Computed values

Crystal	Symmetry	Case	Theory	Remark	Result	expt.
Hf2LaNaO6	No. 44	-	GGA-PBEsol	doubtful	average electron effective mass 1.09 mₑ	-
SrCa3O4	C2/m	-	GGA-PBEsol	-	volume 14 Å^3/atom	-
WC-type NbN	-	-	WC	doubtful: it includes the strain energy of another functional's geometry	heat of formation -1.3 eV/atom	NbN (phase not stated): formation enthalpy -56.2 kcal/mol (298 K)
WC-type TaN(11-20)	-	8.9 Å thin film	GGA-PBE	-	work function 4.4 eV	TaN (phase not stated): work function 4.3 eV (film, approximate, gate metal)
Pb4PtRh	No. 97	-	DFT-LDA	-	DOS within ~0.4 eV of E_F 0.524 states/eV per atom	-
Al3PAsSb	Cm	(010) surface, 6.1 Å film	DFT-LDA	-	EA 5.3 eV	-
VWGe4	No. 22	-	r²SCAN	doubtful	volume 15 Å^3/atom	-
W2GeSi3(010)	No. 65	7.9 Å thin film	GGA-PBEsol	-	work function 4.5 eV	-